DFT results

| crystal | symmetry | theory | remark | calculated smallest direct band-gap energy E_g,dir [eV] |
|---|---|---|---|---|
| PrPaO4 | I41/amd | HSE06 | 4f levels left out | 4.58 |